When substitutional Bi on the Pb site (Bi_Pb) (site 1 of 6) in Pb6SSe3Te2 (Pmm2) (1 in 24) is calculated with HSE, the theoretical largest energy gap near the Fermi level is 0.690 eV and the theoretical HOMO-LUMO energy gap ΔE_HL is 0.000 eV.

When substitutional N on the O site (N_O) (site 3 of 7) in GeO10Si4 (Cm) (1 in 20) is calculated with PBE0, the theoretical largest energy gap near the Fermi level is 3.915 eV, the theoretical HOMO-LUMO energy gap ΔE_HL is 3.915 eV, the total spin magnetic moment of the cell is 1 Bohr magnetons and the maximum spin magnetic moment on a single atom is 0.619 Bohr magnetons.

We ran GGA-PBEsol on Te substituting for Se (site 2 of 2) in Zn4SSe3 (P-4m2) (1 in 12) and found that its theoretical largest energy gap near the Fermi level is 1.261 eV and its theoretical HOMO-LUMO energy gap ΔE_HL is 1.261 eV.

When an isolated sheet of Bi2F8Ni is calculated with HISS, the theoretical largest energy gap near the Fermi level is 6.299 eV, the theoretical HOMO-LUMO energy gap ΔE_HL is 6.299 eV and the maximum spin magnetic moment on a single atom is 1.812 Bohr magnetons.

When substitutional Sn on the Al site (Sn_Al) (site 1 of 5) in Al5As6In2Sb (Cm) (1 in 10) is calculated with r²SCAN, the theoretical largest energy gap near the Fermi level is 0.841 eV and the theoretical HOMO-LUMO energy gap ΔE_HL is 0.000 eV.

When substitutional Sn on the Si site (Sn_Si) in orthorhombic beryllium silicon nitride (Pna2_1) (1 in 8) is calculated with HSE (remark: doubtful: the cell isn't fully relaxed), the theoretical largest energy gap near the Fermi level is 6.232 eV and the theoretical HOMO-LUMO energy gap ΔE_HL is 6.232 eV.

When a neutral P-site vacancy (V_P) (site 3 of 3) in AlAs2Ga7P6 (Cmm2) (32-atom cell) is calculated with r²SCAN, the theoretical largest energy gap near the Fermi level is 0.293 eV and the theoretical HOMO-LUMO energy gap ΔE_HL is 0.000 eV.

We ran HSE06+D3(BJ) on neutral Te on the S site (Te_S) (site 1 of 2) in Mo2S2SeTe (P-6m2) (36-atom cell) and found that its theoretical largest energy gap near the Fermi level is 0.253 eV and its theoretical HOMO-LUMO energy gap ΔE_HL is 0.253 eV.